Simulation summary

According to CCSD(T)//ωB97X-D3(BJ), the gas-phase ion-pair formation e⁻ + SiMe(NC4H8) → SiMe⁻ + NC4H8⁺ (rearranged) + e⁻ (ligand: pyrrolidino) (remark: not checked against measurements) has a thermochemical threshold at 0 K of 8.43 eV.
According to r2SCAN+rVV10, the reaction O-H* + Zr(NMe2)4 → O-Zr(NMe2)3* + HNMe2 (first ligand exchange) on amorphous Ta2O5 with 4.7 OH per nm² (1.27 nm² cell) (remark: one patch of a glass that a learned potential made) has a zero-point energy correction to the activation energy from the adsorbed state of -0.03 eV, a zero-point energy correction to the transition-state energy relative to the separated reactants of -0.01 eV and a change in zero-point energy on adsorption, before reaction of 0.02 eV.
At the HSE06-D3//r2SCAN+rVV10 level, SiMe3Cl adsorbed on bare β-Si3N4(0001) (not dissociated, surface concentration 0.67E14 cm-2) (remark: not checked against measurements; the surface is metastable, as it has a lower form; at best metastable, as a reacted form is lower in r2SCAN+rVV10) shows an energy of adsorption, negative when adsorption is favorable of -1.44 eV.
According to RPBE on r2SCAN geometries, Mn diffusion by exchange with a vacancy in AlNi in Pm-3m (occupying the Al lattice site, associated with a missing Al atom) (remark: the same calculation in r2SCAN missed its lab check) has an Ea for diffusion at constant cv of 1.88 eV.